r²SCAN+rVV10 run on ordered SiTe0.5S1.5 (P2_1) finished: volume = 26.2 Å³ per atom
r²SCAN+U run on Bi3Fe5O12 (bismuth iron garnet) (R3c) finished: shear modulus = 62 GPa, Young's modulus = 164 GPa
HSE06 hybrid DFT run on Rb2CuNbTe4 (Pca21) finished: calculated least direct gap = 1.87 eV, calculated band gap with spin-orbit coupling = 1.73 eV
r2SCAN meta-GGA run on ScZr3N (Pm-3m) finished: spin polarisation of the current, negative for the minority spin = 0.00 %, lowest plasma frequency of any direction = 3.37 eV, highest plasma frequency of any direction = 3.37 eV, resistivity times mean free path = 13.8 10⁻¹⁶ Ω m², resistivity times mean free path, along the best axis = 13.8 10⁻¹⁶ Ω m², resistivity times mean free path, along the worst axis = 13.8 10⁻¹⁶ Ω m²